Computed values

* ordered ZrSSe0.75Te0.25 [#156]: HSE06+D3(BJ) density of states within about 0.4 eV of the Fermi level 0.158 states/eV per atom
* ordered K0.5Rb0.5BrF [#67], 2 + 2 superlattice: hybrid DFT (HSE06) volume 26 Å³/atom
* Sr2Mg2BiSb [#107], 1 + 1 superlattice: PET-OMat-S (machine-learned potential) volume 31 Å³/atom
* ordered Ba1.5Sr1.5SnO [#166], 1 + 1 superlattice: MACE-MPA-0 (machine-learned potential) energy of formation -1.5 eV/atom
* Ir2SnPb [P-6m2]: SCAN+rVV10 energy of formation 0.0 eV/atom
* HfPtCo4 [#216]: SCAN+rVV10 density of states within about 0.4 eV of the Fermi level 1.089 states/eV per atom, spin polarisation near the Fermi level -62.19 %, largest spin moment on one atom 1.765 μB
* CuCNSe [#160]: DFT (PBEsol) energy of formation 0.3 eV/atom
* MoWB [P4/mbm], 1 + 1 superlattice: rMGGAC density of states within about 0.4 eV of the Fermi level 0.537 states/eV per atom
* cubic perovskite calcium titanium oxide: SOGGA onset of strong absorption (10 per μm) 2.697 eV, reflectance at 589 nm 22.89 %, refractive index at 589 nm 2.834, extinction coefficient at 589 nm 0.001, refractive index at 193 nm 2.135, extinction coefficient at 193 nm 1.195; vs experiment: CaTiO3 (perovskite, Pnma): refractive index 2.38 (at 589 nm, single value)
* BaSrRuNbO6 [#216], 1 + 1 superlattice: DFT (PBEsol) volume 13 Å³/atom
* FeCoPt6 [#225], 1 + 1 superlattice: MVS net moment 1.1 μB/atom
* Nb5Ru [C2/m]: DFT (r2SCAN) density 9.139 g/cm³, mean distance to the nearest neighbour 2.786 Å, lattice constant a 10.30 Å, lattice constant b 3.249 Å, lattice constant c 6.482 Å, β of the conventional cell 108.7 °
* MnFePtNi3 [#47], 2 + 2 superlattice: DFT (PBEsol) net moment 1.3 μB/atom
* hexagonal cadmium telluride: DFT (PBEsol) bulk modulus 42 GPa; vs experiment: CdTe (cubic ZnS type, F-43m): bulk modulus 42 GPa (mean cation polyhedral modulus, equals crystal's by symmetry)
* ordered CuIn0.5Ga0.5O2 [#166], 2 + 2 superlattice: SevenNet-0 (machine-learned potential) energy of formation -1.2 eV/atom
* FeCo2Zn [Fm-3m]: PBEsol+SOC density of states within about 0.4 eV of the Fermi level 0.756 states/eV per atom, largest spin moment on one atom 2.581 μB, largest orbital moment on one atom, in size 0.050 μB
* RhPt2 [#139]: DFT (PBEsol) calculated band gap 0.0 eV
* ScRh2NiC [#123]: SevenNet-0 (machine-learned potential) shear modulus (Hill average) 36.26 GPa, Young's modulus (Hill average) 102.5 GPa, elastic constant C11 287.6 GPa, elastic constant C12 143.7 GPa, elastic constant C13 152.8 GPa, elastic constant C33 306.7 GPa
* Sr2MnZnO2SeS [#156], 1 + 1 superlattice: DFT (PBEsol) largest spin moment on one atom 4.200 μB, median energy of the optical transitions 5.939 eV
* zinc cyanamide (ZnCN2) [#166]: RPA@r²SCAN energy of formation 0.0 eV/atom
* LaFI2, sheet, two layers, turned 180°, I over La: vdW-DF-cx electron affinity 3.9 eV
* MgZnC [P4/mmm], 4 + 4 superlattice: hybrid DFT (HSE06) density 4.562 g/cm³, mean distance to the nearest neighbour 2.287 Å, lattice constant a 3.746 Å, lattice constant c 21.10 Å, mean distance from Mg to its 4 nearest neighbours 2.304 Å, mean distance from Zn to its 4 nearest neighbours 2.278 Å
* Pt2Mg3Ag3 [#166], 1 + 1 superlattice: PET-OMat-S (machine-learned potential) shear modulus (Hill average) 37.78 GPa, Young's modulus (Hill average) 100.0 GPa, Poisson's ratio (Hill average) 0.324, longitudinal speed of sound in a polycrystal 3.903 km/s, transverse speed of sound in a polycrystal 1.992 km/s, elastic Debye temperature 257.6 K
* AlB2 [P6/mmm]: AM05 volume 8 Å³/atom